Calculated properties

r²SCAN run on rock-salt CaO (Fm-3m) finished: heat of formation = -3.2 eV atom⁻¹ [experimental value: formation enthalpy -635.09 kJ/mol (lime, 298 K, calorimetry)]